Computed values

monoclinic ScVO4 [C2/c, monoclinic] by DFT (r2SCAN) -> length of lattice vector a 6.874 Å, lattice parameter b 10.63 Å, c 4.862 Å
monoclinic Na2AgCl3 [C2/m, monoclinic] by DFT (PBEsol) -> length of lattice vector a 6.801 Å, lattice parameter b 11.65 Å, c 3.949 Å, D_calc 3.390 g cm⁻³, mean nearest-neighbour distance 2.748 Å, average distance from Cl to its 6 nearest neighbors 2.770 Å
monoclinic WB [C2/c, monoclinic], Cd_{W} center, substituted fraction x = 1/14 by DFT (r2SCAN) -> length of lattice vector a 3.195 Å, lattice parameter b 8.504 Å, c 3.089 Å, ⟨dNN⟩ (dopant site, 7-fold coordination) 2.452 Å, atomic volume change ΔΩ/Ω0 1.409 %
monoclinic ordered Ge0.5Si0.5O2 [P21/c, monoclinic] by DFT (r2SCAN) -> length of lattice vector a 5.104 Å, lattice parameter b 4.309 Å, c 5.104 Å, D_calc 5.335 g cm⁻³, mean nearest-neighbour distance 1.783 Å, angle between the a and c axes of the conventional cell 114.0 degrees
trigonal ordered Hf0.8Zr0.2S2 [P-3m1, trigonal], In_{Hf} center (site 2 of 2), substituted fraction x = 1/12 by r²SCAN+D3(BJ) -> length of lattice vector a 3.644 Å, c 29.14 Å, ⟨dNN⟩ (dopant site, 6-fold coordination) 2.624 Å, atomic volume change ΔΩ/Ω0 -0.343 %
trigonal Pt3S2Se2Te2 [P3m1, trigonal] by r²SCAN+D3(BJ) -> length of lattice vector a 3.786 Å, c 15.33 Å
tetragonal TiS2 [I41/amd, tetragonal], Sn_{Ti} center, substituted fraction x = 1/8 by DFT (r2SCAN) -> length of lattice vector a 7.019 Å, c 9.897 Å, ⟨dNN⟩ (dopant site, 6-fold coordination) 2.552 Å, atomic volume change ΔΩ/Ω0 3.258 %
rhombohedral Hf4N3 [R3m, rhombohedral], Ti_{Hf} center (site 2 of 4), substituted fraction x = 1/16 by DFT (PBEsol) -> length of lattice vector a 3.154 Å, c 31.31 Å, ⟨dNN⟩ (dopant site, 3-fold coordination) 2.086 Å, atomic volume change ΔΩ/Ω0 -1.020 %
tetragonal RhPdCu6 [P4/mmm, tetragonal] by DFT (r2SCAN) -> length of lattice vector a 3.649 Å, c 7.371 Å
monoclinic FrVTe2 [C2/c, monoclinic], Cs_{Fr} center, 25% Cs-doped by hybrid DFT (HSE06) -> length of lattice vector a 8.556 Å, lattice parameter b 13.83 Å, c 6.348 Å, ⟨dNN⟩ (dopant site, 8-fold coordination) 4.098 Å, atomic volume change ΔΩ/Ω0 -0.771 %
β-MoSi2 [P6222], Cd substituting for Si, 1 in 18 by DFT (r2SCAN) -> length of lattice vector a 4.653 Å, c 6.562 Å, ⟨dNN⟩ (dopant site, 10-fold coordination) 2.702 Å, atomic volume change ΔΩ/Ω0 2.544 %
TaPdNiTe3, sheet by DFT (PBEsol) -> length of lattice vector a 3.670 Å, lattice parameter b 10.94 Å, thickness d from the bottommost to the topmost atom 4.021 Å
monoclinic SnSe3 [P21/m, monoclinic] by DFT (PBEsol) -> length of lattice vector a 5.783 Å, lattice parameter b 4.090 Å, c 9.306 Å, D_calc 5.575 g cm⁻³, mean nearest-neighbour distance 2.518 Å, angle between the a and c axes of the conventional cell 105.7 degrees
tetragonal Cu2TlAlSe4 [I-42m, tetragonal], Ni_{Cu} center, substituted fraction x = 1/8 by DFT (r2SCAN) -> length of lattice vector a 5.822 Å, c 11.15 Å, ⟨dNN⟩ (dopant site, 4-fold coordination) 2.392 Å, atomic volume change ΔΩ/Ω0 0.248 %
RaSr2F6 [I4/mmm] by DFT (r2SCAN) -> length of lattice vector a 4.207 Å, c 18.22 Å
trigonal Zr5Te6 [P-3m1, trigonal], Lu_{Zr} center (site 1 of 4), substituted fraction x = 1/15 by DFT (r2SCAN) -> length of lattice vector a 11.89 Å, c 7.111 Å, ⟨dNN⟩ (dopant site, 6-fold coordination) 3.026 Å, atomic volume change ΔΩ/Ω0 0.684 %
trigonal K3NaFe2O8 [P-3m1, trigonal], Co_{Fe} center, substituted fraction x = 1/6 by DFT (r2SCAN) -> length of lattice vector a 5.779 Å, c 7.484 Å, atomic volume change ΔΩ/Ω0 0.294 %
monoclinic HfS3 [P21/m, monoclinic], Sb_{S} center (site 3 of 3), substituted fraction x = 1/24 by r²SCAN+D3(BJ) -> length of lattice vector a 5.168 Å, lattice parameter b 3.592 Å, c 9.047 Å, ⟨dNN⟩ (dopant site, 4-fold coordination) 2.870 Å, atomic volume change ΔΩ/Ω0 2.185 %
Hf5MoSi4 [P4/m] by DFT (r2SCAN) -> length of lattice vector a 6.831 Å, c 3.693 Å
tetragonal Sr2CoMoO6 [I4/m, tetragonal], Ca_{Sr} center, substituted fraction x = 1/6 by DFT (r2SCAN) (remark: not the ground state) -> length of lattice vector a 5.463 Å, c 8.103 Å, ⟨dNN⟩ (dopant site, 12-fold coordination) 2.761 Å, atomic volume change ΔΩ/Ω0 -1.057 %
1T-VSe2 [P-3m1, trigonal] by rVV10 -> length of lattice vector a 3.416 Å, c 6.186 Å [experimental value: a = 3.355, c = 6.134 Å (CdI2 type)]
rhombohedral In4Ga2AlAs7 [R3m, rhombohedral] by DFT (r2SCAN) -> length of lattice vector a 4.187 Å, c 71.98 Å
hexagonal Zr5Si3N [P63/mcm, hexagonal], Nb_{Zr} center (8-fold site), substituted fraction x = 1/20 by DFT (r2SCAN) -> length of lattice vector a 7.909 Å, c 5.581 Å, ⟨dNN⟩ (dopant site, 8-fold coordination) 2.727 Å, atomic volume change ΔΩ/Ω0 -0.880 %
cubic Nb3Au [Pm-3n, cubic], Ca_{Nb} center, substituted fraction x = 1/24 by DFT (r2SCAN) -> length of lattice vector a 5.240 Å, ⟨dNN⟩ (dopant site, 14-fold coordination) 3.101 Å, atomic volume change ΔΩ/Ω0 1.348 %
tetragonal AuAg2 [I4/mmm, tetragonal], Pd_{Ag} center, substituted fraction x = 1/18 by DFT (r2SCAN) -> length of lattice vector a 2.891 Å, c 12.35 Å, ⟨dNN⟩ (dopant site, 12-fold coordination) 2.883 Å, atomic volume change ΔΩ/Ω0 -0.732 %
Pd8ZnIn2, (110)-oriented film, around 12 Å in thickness, indices relative to the ordered structure's axes by DFT (PBEsol) -> length of lattice vector a 6.174 Å, lattice parameter b 7.270 Å, mean nearest-neighbour distance 2.651 Å, thickness d from the bottommost to the topmost atom 10.93 Å
monoclinic Mg2Zn2STe3 [Pm, monoclinic] by DFT (r2SCAN) -> length of lattice vector a 7.015 Å, lattice parameter b 4.310 Å, c 7.523 Å
Be3ZnTe4 [P-43m], B substituting for Be, 4.17% B by DFT (r2SCAN) -> length of lattice vector a 5.771 Å, ⟨dNN⟩ (dopant site, 4-fold coordination) 2.423 Å, atomic volume change ΔΩ/Ω0 -0.254 %
trigonal Mg2Zn4S5Te [P3, trigonal], Ca_{Mg} center (4-fold site), substituted fraction x = 1/6 by DFT (r2SCAN) -> length of lattice vector a 6.921 Å, c 6.471 Å, ⟨dNN⟩ (dopant site, 4-fold coordination) 2.665 Å, atomic volume change ΔΩ/Ω0 1.866 %
rhombohedral SrCa2MgAu4 [R-3m, rhombohedral] by DFT (r2SCAN) -> length of lattice vector a 5.029 Å, c 25.88 Å, D_calc 8.612 g cm⁻³, mean nearest-neighbour distance 2.928 Å, separation of the closest pair of atoms 2.773 Å
TiAl3-type TaPd3, Mn_{Pd} center (site 1 of 2), substituted fraction x = 1/27 by DFT (PBEsol) -> length of lattice vector a 3.876 Å, c 7.935 Å, ⟨dNN⟩ (dopant site, 12-fold coordination) 2.744 Å, atomic volume change ΔΩ/Ω0 -0.204 %
tetragonal MoGe2, Pb_{Mo} center, 11.1% Pb-doped by DFT (r2SCAN) -> length of lattice vector a 3.383 Å, c 8.340 Å, ⟨dNN⟩ (dopant site, 10-fold coordination) 2.891 Å, atomic volume change ΔΩ/Ω0 5.768 %